Calculated properties

When SiO2: α-quartz with 1 O and 3 H added, and 1 Si removed, structure 4ad7e1 is calculated with our DFT code (PBEsol), the net change in energy since the start is -0.02 eV.
We ran r²SCAN on CsNaPd4As4 (P4/mmm) and found that its crystal density is 6.53 g/cm3, its formation energy ΔE_cp relative to the most competing phases is 54 meV/atom, its cohesive energy of the solid is 3.44 eV per atom and its DOS at E_F is 0.50 per eV per atom.
We ran GGA-PBEsol on BaTa2O3(AsO4)2 (R-3c) and found that its theoretical VBM–CBM gap is 3.33 eV.
We ran r²SCAN on YUO4 (P4/mmm) (remark: the magnetic order is undecided) and found that its maximum local magnetic moment is 0.96 μ_B, its μ_0M_s is 0.15 T, its spin polarization ratio at the Fermi energy (absolute value) is 100 % and its energetic preference for ferromagnetism over the lowest-lying alternative ordering is 0.0 meV per magnetic atom.
When tantalum-doped WSe₂ containing 35 mol% WS₂, with a dopant concentration of 10^19 cm⁻³, grown at 900 °C and anion share 0.6 is calculated with VASP (PBEsol with hybrid band edges) (remark: an upper limit), the base-10 logarithm of the compensating charge per cubic centimeter is 12.
We ran r²SCAN on Mg3Pd2Au (Cmmm) and found that its theoretical VBM–CBM gap is 0.00 eV.
When the Ti-Au compound TiAu₂ (I4/mmm) is calculated with GGA-PBE, the crystal density is 14.21 g/cm3, the formation energy ΔE_cp relative to the most competing phases is -52 meV/atom, the cohesive energy of the solid is 4.24 eV per atom and the DOS at E_F is 0.48 per eV per atom.
When zinc-doped CuInSe₂ with a dopant concentration of 10^18 cm⁻³, grown at 600 °C with anion and copper shares of 0.9 and 0.8 respectively is calculated with our DFT code (r²SCAN), the log10 of the hole concentration in cm⁻³ is 20.98, the acceptor ionisation energy is 0.0386 eV and the supersaturation in energy terms is -0.572 eV.